| Crystal | Space group | System | Theory | Remark | Result |
|---|---|---|---|---|---|
| Sc3Ag3TeSe5 | No. 157 | - | DFT (PBEsol) | - | E_f -1.04 eV/atom |
| TiTaO4 | No. 14 | - | PBEsol+DMFT | - | largest local d moment surviving at long times in the paramagnet 0.916 μB; instantaneous d-shell moment (maximum over sites) 1.342 μB |
| Ti2ZrMoSe8 | - | isolated sheet | r2SCAN+D3(BJ)-ATM | - | work function 5.59 eV |
| Ca2MnPd9 | No. 123 | Pd_{Ca} (q = 0) defect, 24 atoms per supercell | PBEsol+DMFT | - | largest local d moment surviving at long times in the paramagnet 4.097 μB; instantaneous d-shell moment (maximum over sites) 4.167 μB |
| Rb2MgCdF6(110) | No. 225 | 11.9 Å thin film | HSE06 hybrid DFT | - | ionization potential 8.34 eV |
| Co6GaAl5 | Cmmm | neutral Ga-on-Al antisite (site 3 of 3), 36-atom cell | r2SCAN meta-GGA | doubtful: the average over energy may be far from the value at the Fermi level itself, and can even change the other way | average DOS within approximately ±0.4 eV of the Fermi level 0.485 states/eV per atom |
| CaAu2In2(100) | No. 139 | 6.5 Å thin film | HISS | doubtful | average DOS within approximately ±0.2 eV of the Fermi level 0.536 states/eV per atom |
| HgZnSSe | Pm | (010) surface, 18.1 Å film | DFT (PBEsol) | - | γ_surf 0.23 J m-2 |
| TiMoSi3C5 | No. 156 | - | r2SCAN meta-GGA | - | unit cell dimension a 3.134 Å; lattice parameter c 13.41 Å |
| Ca2VIr3 | No. 194 | Vac_{Ca} (q = 0) defect, 36-atom host supercell, chemical potentials taken from the elemental phases | r2SCAN+SOC | doubtful: it includes the strain energy of another functional's geometry | defect formation enthalpy ΔH_f 2.70 eV |
| ZrTi2VN4(11-20) | No. 166 | 6.0 Å thin film | DFT (PBEsol) | - | γ_surf 2.65 J m-2 |
| Ba2SnTe3(11-20) | No. 164 | 4.8 Å thin film | DFT-LDA | - | CBM depth below vacuum 2.45 eV |